Computed values

formula & space group & theory & result & observed \\
\hline
ZrH₃ & Fm-3m, cubic & r2SCAN & density 5.55 g/cm³; cohesive energy 3.46 eV/atom; states at Fermi level 0.369 per eV per atom & - \\
SiCH₂Br₂ & C222₁, orthorhombic & r²SCAN+rVV10 & density 2.93 g/cm³; energy above competing phases -6 meV/atom; cohesive energy 3.90 eV/atom & - \\
ReTc₅Sn₂As₁₂ & P-42m, tetragonal & r²SCAN+rVV10 & density 8.77 g/cm³; energy above competing phases 18 meV/atom; cohesive energy 4.50 eV/atom & - \\
Cu3PaS4 & P-43m & r2SCAN & density 4.87 g/cm³; energy above competing phases 388 meV/atom; cohesive energy 4.28 eV/atom & - \\
Na₂CoH₅ & P4/mmm, tetragonal & r2SCAN & density 2.23 g/cm³; energy above competing phases 25 meV/atom; cohesive energy 2.55 eV/atom & - \\
KNbS₂ & P6₃/mmc, hexagonal & r²SCAN+rVV10 & density 4.09 g/cm³; energy above competing phases -20 meV/atom; cohesive energy 4.88 eV/atom & - \\
In₂O₃ & Pbcn, orthorhombic & r2SCAN & density 7.47 g/cm³; energy above competing phases 39 meV/atom; cohesive energy 4.48 eV/atom & In2O3 (D5_3, Ia-3): density 7.179 g/cm³; In2O3 (cubic, Ia-3): cohesive energy 2152 kJ/mol, or 4.461 eV per atom (atomization energy at 0 K) \\
SrRh₂Ge₂ & I4/mmm, tetragonal & r2SCAN & density 7.64 g/cm³; cohesive energy 4.94 eV/atom; states at Fermi level 0.27 per eV per atom & - \\
SrSn2As2 & R-3m & rev-vdW-DF2 & density 5.62 g/cm³; states at Fermi level 0.03 per eV per atom & - \\
RbTlI₃Br & I4mm, tetragonal & r2SCAN & density 4.55 g/cm³; energy above competing phases 16 meV/atom; cohesive energy 2.24 eV/atom & - \\
CoTaTe2 & P21/c & r²SCAN+rVV10 & density 9.00 g/cm³; energy above competing phases 83 meV/atom; cohesive energy 4.89 eV/atom; states at Fermi level 0.21 per eV per atom & - \\
BePdS₂ & P-4m2, tetragonal & r2SCAN & density 4.49 g/cm³; energy above competing phases 11 meV/atom; cohesive energy 4.29 eV/atom & - \\
half-Heusler MgCuSb & - & r2SCAN & density 5.87 g/cm³; energy above competing phases -64 meV/atom; states at Fermi level 0.11 per eV per atom & - \\
RbKPb₂O₃ & R32, rhombohedral & r2SCAN & density 5.90 g/cm³; energy above competing phases 27 meV/atom; cohesive energy 3.63 eV/atom & - \\
Rb₂NaBiCl₆ & Fm-3m, cubic & r²SCAN+rVV10 & density 3.35 g/cm³; energy above competing phases 34 meV/atom; cohesive energy 3.19 eV/atom & - \\
YGaI & P-3m1, trigonal & r²SCAN+rVV10 & density 5.51 g/cm³; energy above competing phases -68 meV/atom; cohesive energy 4.16 eV/atom; states at Fermi level 0.21 per eV per atom & - \\
AlZr₄N₅ & P3m1, trigonal & r2SCAN & density 6.43 g/cm³; cohesive energy 6.76 eV/atom; states at Fermi level 0.27 per eV per atom & - \\
KCrSnSe4 & Pm & r²SCAN+rVV10 & density 4.52 g/cm³; energy above competing phases -9 meV/atom; cohesive energy 3.58 eV/atom & - \\
Li2TaSbO6 & R3 & r2SCAN & density 6.60 g/cm³; energy above competing phases 9 meV/atom; cohesive energy 5.46 eV/atom & - \\
PbGaI₅ & P4/n, tetragonal & r²SCAN+rVV10 & density 5.16 g/cm³; energy above competing phases 31 meV/atom; cohesive energy 2.51 eV/atom & - \\
GeS₂ & Pmc2₁, orthorhombic & r²SCAN+rVV10 & density 3.29 g/cm³; energy above competing phases 35 meV/atom; cohesive energy 3.77 eV/atom & GeS2 (orthorhombic, Fdd2): density 2.94 g/cm³ (single crystal); GeS2 (phase not stated): cohesive energy 3.63 eV per atom (heats of formation) \\
PrAgBr₄ & P3, trigonal & r²SCAN+rVV10 & density 5.87 g/cm³; energy above competing phases 39 meV/atom & - \\
Ba3InS4Cl & I4/mcm & r²SCAN+rVV10 & density 4.57 g/cm³; energy above competing phases -22 meV/atom; cohesive energy 4.69 eV/atom & - \\
Na₂WO₄ & C2/c, monoclinic & r²SCAN+rVV10 & density 5.36 g/cm³; cohesive energy 5.44 eV/atom & - \\